rev-vdW-DF2 gives the reaction Co(iPr-dad)2* → Co(CH3CH(CH3)NCHCHNC(CH3)CH3)(iPr-dad)* + H* on Al/Co-terminated CoAl(110) (iPr-dad: 1,4-diisopropyl-1,4-diazabutadiene) (remark: this method missed its lab check; the program warned about an electronic state) an intrinsic activation energy of the surface step, from the adsorbed reactant of 0.16 eV and a transition-state level on the energy profile, with the gas-phase reactant as zero of -1.92 eV.
DFT (r2SCAN) gives polar orthorhombic (Pca21) HfO2 with Yb on 6.25% of the cation sites and compensating vacancies on 1.56% of the O sites (stress-free, one quasi-random Hf30Yb2O63 cell, lowest unconstrained path found for polarization reversal in 32 formula units) (remark: not checked against measurements) an energy barrier for polarization reversal of 57.4 meV per formula unit.
DFT (r2SCAN) predicts that the Σ3 (55-1)/(117)[1-10] asymmetric tilt grain boundary in fcc Ir has a minimum Ir–Ir separation of 2.60 Å.
DFT (r2SCAN) gives an O atom (bonded to 1 In, 1 Ga and 2 Zn; 3.79 Å from the defect) at an O vacancy holding two H (charge +2; as one H on metal and a hydroxyl; the missing O was bonded to 1 Ga and 3 Zn; nearest metals Ga at 1.7 Å, Zn at 2.1 Å, Zn at 2.2 Å, Zn at 2.7 Å and Ga at 3.0 Å) in amorphous oxide with a metal composition of In:Ga:Zn = 1:3:2 (remark: not checked against measurements; a learned potential made the glass; includes a lasting rearrangement of the glass; without the cell's charged background, about 0.2 eV higher per unit of positive charge; with the core hole its sign may differ) an initial-state O 1s core-level binding energy shift relative to the O average in the defect-free film of -0.22 eV and an initial-state contribution to the O 1s binding energy shift, referenced to the same atom with no defect present of -0.14 eV.
rev-vdW-DF2 gives HCO adsorbed on Rh(111) (remark: some starts fell apart, so it may be short-lived) a shortest C–Rh bond length between adsorbate and surface of 2.08 Å, a shortest O–Rh bond length between adsorbate and surface of 2.07 Å, an intra-adsorbate C–H bond length of 1.11 Å and an intra-adsorbate C–O bond length of 1.29 Å.
ωB97M-V/SMD//B3LYP-D4 gives the aqueous TaO(OH)2-OTaO(OH)2 + OH⁻ reaction (Ta–O cleavage, Ta2O5 cluster model) (3 further explicit waters, etchant at 1 mol/L, hydrolysis) (remark: this method missed its lab check; the change with temperature is unreliable; the metal has fewer neighbors than in many solids, so may react far more easily than its film; the metal may hold too few waters; ωB97M-V's barriers on metals are below measured ones; forms with a further bridge, which can be much lower, were left out) an activation free energy at 80 °C (largest rise from the reactants or any earlier minimum) of 77.5 kJ/mol and a log10(k_Eyring/s⁻¹) per bond at 80 °C with 1 mol/L etchant of 1.4.
r2SCAN+rVV10 gives AsH3 adsorbed on chlorinated monoclinic HfO2(-111), with 2.3 terminal Cl and 6.9 bridging Cl per nm² (coverage 0.76 per nm², intact) a net QTAIM charge of the adsorbate of 0.02 e and an adsorption-induced vacuum level shift of -0.09 eV.
DFT (r2SCAN) predicts that interstitial H in amorphous In-Ga-Zn-O with an In:Ga:Zn atomic ratio of 2:1:1 (charge -1, with H bonded to In at 1.83 Å, In at 1.91 Å, and 2.45 Å from the nearest O) (remark: a learned potential made the glass; this method's wavenumbers just missed their lab check) has a highest H vibrational frequency in the harmonic approximation of 1602 cm-1 and a QTAIM charge of H of -0.43 e.
DFT (r2SCAN) gives an O atom (bonded to 4 In; 2.62 Å from the defect) at interstitial H (charge +1; as a hydroxyl; nearest metals In at 2.4 Å, In at 2.5 Å, In at 2.6 Å, In at 2.8 Å and In at 3.3 Å) in a-InZnO (In:Zn = 5:1) (remark: not checked against measurements; a learned potential made the glass; without the cell's charged background, about 0.2 eV higher per unit of positive charge; with the core hole its sign may differ) an initial-state O 1s core-level binding energy shift relative to the O average in the defect-free film of 0.06 eV and an initial-state contribution to the O 1s binding energy shift, referenced to the same atom with no defect present of -0.02 eV.
scalar-relativistic Hartree-Fock predicts that an isolated neutral Al–W atom pair (lowest electronic state found, spin-unrestricted) (remark: unlike r2SCAN's) has a N↑ − N↓ at 2.2 Å separation of 7 and a N↑ − N↓ at 2.4 Å separation of 7.
rev-vdW-DF2 predicts that the reaction Si(CH3)(OC(CH3)(CHC(CH3)(O)))* → acac* + SiCH3* on Cu(111) (acac: acetylacetonate) (remark: not checked against measurements) has a reaction energy at infinite separation of the adsorbed species of 0.57 eV.
HSE06 on r2SCAN+rVV10 geometries gives cation-anion co-doped Hf0.5Zr0.5O2 (Ta on 6.25% of metal sites, N on 3.12% of anion sites) in the antipolar orthorhombic Pbca phase (stress-free, one quasi-random Hf15Zr15Ta2O62N2 cell) (remark: not checked against measurements) a calculated band gap E_g (counting any defect levels) of 4.9 eV.
DFT-PBEsol gives the fcc Cu(111) / Sc-terminated C15 Al2Sc(111) junction (listed from the bottom up, matched at 4:1 surface cells, strained by up to 2.8%, close-packed rows parallel) (remark: the same calculation in r2SCAN missed its lab check; an idealized interface) a work of adhesion between the lower Cu and the upper Al2Sc of 3.15 J/m^2.
r2SCAN+rVV10 predicts that a free-standing (110) slab of tetragonal (P42/nmc) Hf0.5Zr0.5O2 with 8 cation layers (indexed on a 3.6 × 3.6 × 5.2 Å cell, Hf and Zr in alternate planes, with 2 × (O replaced by 2 F) on each face per 26 Å² cell) (remark: not checked against measurements; it may have no barrier to the lower form; only metastable) has a cation layer 7–8 spacing (numbering from the higher-E_vac side) of 2.670 Å.
HISS gives a V_O + H + F complex near the a-HfO2/a-InGa3Zn2O8 interface (0.7 Å into the amorphous InGa3Zn2O8 from interface 1) (remark: one site in one model; a metastable level in HSE06; the passivant doesn't stay bonded at the defect; the same calculation in HSE06 missed its lab check) a Fermi level above the amorphous InGa3Zn2O8 VBM at which charge states +1 and 0 have equal formation energy of 2.63 eV.
r2SCAN+rVV10 gives a surface O atom (bonded to H and 2 Al; level with the adsorbate-free surface's top heavy atom) beside reacted HCl (split into Cl (on Al) and H (on O)) on clean amorphous Al2O3 surface (coverage 0.90 per nm²) (remark: one small patch, and a learned potential made the glass; other products may be lower) a bonded O–H distance of 0.96 Å, a minimum bond distance r_min(O–Al) of 1.83 Å and a max. O-Al bond distance of 1.90 Å.
DD-r2SCAN predicts that the complex formed by a silicon-site vacancy and a boron dopant on a silicon site in zinc-blende SiGe (an ordered alloy, in its lowest form at each charge) (remark: the spin is unsure; not checked against measurements) has a lowest principal value of the force dipole tensor at defect charge q = -1, Fermi level at the top of the valence band (positive when it dilates the crystal) of -14.6 eV, a middle of the three eigenvalues of the elastic dipole P, charge state q = -1, Fermi level pinned at the VBM, P > 0 for expansion of -12.7 eV and a maximum principal elastic dipole, charge -1, E_F − E_VBM = 0 (positive for expansion) of -12.4 eV.
r2SCAN on HSE06 geometries predicts that the complex formed by a silicon-site vacancy and a fluorine dopant on an oxygen site in sinoite (disilicon dinitride oxide) (charge -1, spin 1, about C1 symmetry, nucleus: Si with 1 O at 1.63 Å and 3 N at 1.69 to 1.74 Å, 1.69 Å from the atom with the most spin) has a Voronoi spin population of the atom of 0.005 electrons.
DFT (r2SCAN) gives interstitial copper in cubic scandium oxide in Ia-3 a Bader charge of the Cu atom in charge state +3 of 1.22 e, a Bader charge of the Cu atom in charge state +2 of 1.00 e and a Bader charge of the Cu atom in charge state +1 of 0.63 e.
LC-ωPBE-D3(BJ)/SMD//B3LYP-D4 gives the aqueous Si(GeH3)(OH)2-GeH3 + NH2O⁻ reaction (Si–Ge cleavage, SiGe cluster model) (3 further explicit waters, etchant at 1 mol/L, associative path) (remark: this method missed its lab check; ωB97M-V's barriers for Ge and SiGe are far above those from measured etch rates) an activation free energy at 25 °C (largest rise from the reactants or any earlier minimum) of 39.3 kJ/mol and a log10(k_Eyring/s⁻¹) per bond at 25 °C with 1 mol/L etchant of 5.9.
r2SCAN on PBEsol geometries predicts that Ag solute substituting for Pt at the 60° dislocation with Burgers vector 1/2⟨110⟩ in Pt (platinum) in Fm-3m (Burgers vector 1/2⟨110⟩, line along ⟨110⟩, glide plane (111), one defect per 8.3 Å of line) (remark: this method missed its lab check in other metals) has a binding energy to the dislocation (positive = attractive) of 0.23 eV.
dielectric-dependent range-separated hybrid r2SCAN predicts that interstitial lithium within the layer of free-standing single-layer 2H-MoSe2 has a q at E_F = E_VBM + E_g/2 of 0.00 e, a most positive stable charge state of 0.00 e and a minimum stable charge state of -1 e.
ωB97M-V/SMD//B3LYP-D4 predicts that aqueous Ge-H bond oxidation with AcOOH as the oxidant in the GeH(SiH3)F-H cluster used to model SiGe (3 further explicit waters, etchant at 1 mol/L, multistep oxidation) (remark: this method missed its lab check; no saddle was found, so a constrained structure stands in for it) has a ΔE‡_el (separated reactants → TS1, Ge-O bond formation) of -25.1 kJ/mol.
LAK on r2SCAN geometries predicts that an O atom (bonded to 3 Ga; 2.83 Å from the defect) at interstitial H (charge +1; as a hydroxyl; nearest metals Ga at 2.4 Å, Ga at 2.5 Å, Ga at 2.5 Å, Ga at 2.7 Å and Ga at 2.8 Å) in amorphous Ga2O3 (remark: such values missed their lab check; a learned potential made the glass) has a ¹⁷O C_Q of 5.40 MHz.